DFT results

Compound & System & Method & Remark & (2+/+) level relative to the valence band maximum [eV] & (2+/+) level's depth below the conduction band minimum [eV] \\
\hline
monoclinic hafnium(IV) oxide & strontium-on-hafnium substitution, total magnetic moment 2 μB for q = +2 and 1 μB for q = +1, metastable configuration at q = +1 & DFT-r2SCAN & one charge would lose its carrier to a band; the host itself traps this carrier about as well; this method missed its lab check & -0.12 & 4.70 \\